Computed values

| compound | space group | case | method | remark | result |
|---|---|---|---|---|---|
| RhAl | Pm-3m | S trapped at a vacancy of Rh, S next to 8 Al and 5 Rh, including the vacancy's formation, S taken from S2 gas, removed Rh referred to the pure element | PBEsol on rescaled r2SCAN geometries | not checked against measurements | solution energy (without zero-point energy) 2.70 eV; solution energy (with zero-point energy from r2SCAN) 2.71 eV |
| purple gold (AuAl2) | Fm-3m | point defect Cd(Au) | RPBE on r2SCAN geometries | not checked against measurements | solution energy (against bulk Cd and bulk Au) 2.22 eV |
| dinickel silicide (Ni2Si) | Pnma | point defect Y(Ni), lowest-energy inequivalent site | optB86b-vdW on r2SCAN geometries | not checked against measurements | solution energy (against bulk Y and bulk Ni) 1.75 eV |
| NiAl | Pm-3m | La on Ni's site, rich limits set by the pure elements or spontaneous vacancies, ignoring other compounds | PBEsol on r2SCAN geometries | not checked against measurements; may not be converged with the cell's size | solution energy (Ni-rich, La from bulk La) 5.72 eV; solution energy (Al-rich, La from bulk La) 4.60 eV |
| platinum dialuminide (PtAl2) | Fm-3m | one I atom captured by the Pt monovacancy, I neighboring 8 Al, incl. Pt vacancy formation, μ_I from I2(g), μ_Pt from pure Pt | r²SCAN | not checked against measurements | solution energy (without zero-point energy) 3.42 eV; solution energy (with zero-point energy) 3.43 eV |
| TiTaN2 | I41/amd | Pt on Ta's site, an ordered alloy | r²SCAN | not checked against measurements | solution energy (against bulk Pt and bulk Ta) 4.24 eV |
| an extra Bi atom in amorphous Ta75Si25 | - | relaxed from the largest voids, mean over sites | RPBE on r2SCAN geometries | not checked against measurements; a learned potential made the glass | solution energy (against bulk Bi) 2.93 eV |
| ScAl | Pm-3m | point defect Be(Al) | PBEsol on r2SCAN geometries | not checked against measurements | solution energy (against bulk Be and bulk Al) 0.78 eV |
| TaN | P-62m | I trapped at a vacancy of N, I next to 5 Ta and 6 N, including the vacancy's formation, I taken from HI with release of H2, removed N referred to the pure element | RPBE on rescaled r2SCAN geometries | not checked against measurements; the small cell strains the trapped impurity, raising its energy | solution energy (without zero-point energy) 12.06 eV; solution energy (with zero-point energy from r2SCAN) 12.10 eV |
| RuTi | Pm-3m | one F atom captured by the Ru monovacancy, vacancy creation plus F insertion beside 1 Ru and 4 Ti, HF dissociating to supply F and give off H2, removed Ru at the pure element's chemical potential | PBEsol on rescaled r2SCAN geometries | not checked against measurements | solution energy (without zero-point energy) 2.88 eV; solution energy (with zero-point energy from r2SCAN) 2.82 eV |
| a-Ga2O3 | - | one N2 molecule, most favorable site in one cell, center to nearest glass atom 0.77 Å before insertion, shortest contact after insertion 2.48 Å for N–O | r2SCAN on r2SCAN+rVV10 geometries | not checked against measurements; a learned potential made the glass; bonds of the glass change | solution energy (from the free gas, negative if bound) 1.24 eV |
| ZrSi2 | Cmcm | Mg on Si's site, the lowest of the inequivalent sites, rich limits set by the pure elements or spontaneous vacancies, ignoring other compounds | RPBE on r2SCAN geometries | not checked against measurements | solution energy (Zr-rich, Mg from bulk Mg) -0.22 eV; solution energy (Si-rich, Mg from bulk Mg) 0.61 eV |
| W2C | P-31m | Li on W's site | optB86b-vdW on r2SCAN geometries | not checked against measurements | solution energy (against bulk Li and bulk W) -0.02 eV |
| interstitial Mo in amorphous ZrO2 | - | q = +2, midgap Fermi level, mean over the most stable site in each supercell | HSE06 on r2SCAN geometries | not checked against measurements; a learned potential made the glass; charge or spin leaves the guest in some cells | solution energy (against a free Mo atom) -5.07 eV |
| interstitial Hf in amorphous Ta50Si20N30 | - | relaxed from the largest voids, site-averaged | RPBE on r2SCAN geometries | not checked against measurements; a learned potential made the glass; an estimate, as the glass settled further at some sites | solution energy (against bulk Hf) -0.33 eV |
| TiC | Fm-3m | P trapped at a vacancy of C, P next to 6 Ti, including the vacancy's formation, P taken from P2 gas, removed C referred to the pure element | RPBE on rescaled r2SCAN geometries | not checked against measurements | solution energy (without zero-point energy) 0.35 eV; solution energy (with zero-point energy from r2SCAN) 0.41 eV |
| niobium(IV) carbide (NbC) | Fm-3m | point defect Si(Nb) | PBEsol on r2SCAN geometries | not checked against measurements; the ideal crystal is unstable in this method | solution energy (against bulk Si and bulk Nb) 3.17 eV |
| niobium mononitride (NbN) | P-6m2 | one C atom captured by the N monovacancy, C neighbouring 6 Nb and 2 N, vacancy creation included, C from CH4 precursor giving off H2, N removed to its elemental phase | r²SCAN | not checked against measurements | solution energy (without zero-point energy) 3.13 eV; solution energy (with zero-point energy) 2.58 eV |
| Ni3Si | Pm-3m | interstitial W | r²SCAN | not checked against measurements; it pushes an atom of Ni off its site | solution energy (against bulk W) 5.13 eV |
| Ni2Al3 | P-3m1 | point defect Si(Ni) | r²SCAN | not checked against measurements | solution energy (against bulk Si and bulk Ni) 1.73 eV |
| vanadium monocarbide (VC) | Fm-3m | one F atom captured by the C monovacancy, F coordination: 6 V + 12 C, incl. E_f of the C vacancy, μ_F from F2(g), μ_C from elemental C | PBEsol on rescaled r2SCAN geometries | not checked against measurements; run without spin, though r2SCAN would give the crystal moments | solution energy (without zero-point energy) -2.84 eV; solution energy (with zero-point energy from r2SCAN) -2.82 eV |
| OsAl | Pm-3m | point defect Cd(Os) | RPBE on r2SCAN geometries | not checked against measurements | solution energy (against bulk Cd and bulk Os) 1.18 eV |
| rhodium silicide (RhSi) | Pnma | point defect Ru(Rh) | optB86b-vdW on r2SCAN geometries | not checked against measurements | solution energy (against bulk Ru and bulk Rh) 0.52 eV |
| palladium silicide (Pd2Si) | P-62m | point defect Cr(Pd), lowest-energy inequivalent site, rich limits bounded by the elemental phases or spontaneous vacancy formation, competing compounds not considered | optB86b-vdW on r2SCAN geometries | not checked against measurements | solution energy (Pd-rich, Cr from bulk Cr) 1.40 eV; solution energy (Si-rich, Cr from bulk Cr) 0.39 eV |
| vanadium aluminum carbide (V2AlC) | P6_3/mmc | point defect Sc(Al) | optB86b-vdW on r2SCAN geometries | not checked against measurements | solution energy (against bulk Sc and bulk Al) 0.90 eV |
| vanadium disilicide (VSi2) | P6_222 | point defect F(i), most favorable position, F surrounded by 1 Si and 2 V atoms, supplied by HF decomposition with H2 evolution | PBEsol on rescaled r2SCAN geometries | not checked against measurements | solution energy (without zero-point energy) 4.28 eV; solution energy (with zero-point energy from r2SCAN) 4.25 eV |
| tantalum monocarbide (TaC) | Fm-3m | point defect Ar(i), most stable position, referenced to gas-phase Ar | RPBE on rescaled r2SCAN geometries | not checked against measurements; the small cell strains the interstitial, raising its energy | solution energy (without zero-point energy) 14.39 eV; solution energy (with zero-point energy from r2SCAN) 14.44 eV |
| titanium disilicide (TiSi2) | Cmcm | point defect Hf(Ti) | RPBE on r2SCAN geometries | not checked against measurements | solution energy (against bulk Hf and bulk Ti) 0.20 eV |
| titanium trialuminide (TiAl3) | I4/mmm | point defect Sb(Al), lowest-energy inequivalent site, rich limits bounded by the elemental phases or spontaneous vacancy formation, competing compounds not considered | PBEsol on r2SCAN geometries | not checked against measurements | solution energy (Ti-rich, Sb from bulk Sb) -0.43 eV; solution energy (Al-rich, Sb from bulk Sb) 0.11 eV |
| molybdenum phosphide (MoP) | P-6m2 | point defect Zn(P), chemical-potential range limited by precipitation of the pure elements or by vacancies forming spontaneously, without other compounds as competing phases | r²SCAN | not checked against measurements | solution energy (Mo-rich, Zn from bulk Zn) 0.83 eV; solution energy (P-rich, Zn from bulk Zn) 2.24 eV |
| hafnium diboride (HfB2) | P6/mmm | one N atom captured by the B monovacancy, N coordination: 2 B, vacancy E_f included, N ref.: NH3 with H2 evolved, B ref.: pure element | RPBE on rescaled r2SCAN geometries | not checked against measurements | solution energy (without zero-point energy) 4.80 eV; solution energy (with zero-point energy from r2SCAN) 4.37 eV |
| trigonal V₂N | P3̄1m | substitutional Ag on the N site, the lowest of the inequivalent sites, rich limits set by the pure elements or spontaneous vacancies, ignoring other compounds | r²SCAN | not checked against measurements | solution energy (V-rich, Ag from bulk Ag) 5.68 eV; solution energy (N-rich, Ag from bulk Ag) 8.97 eV |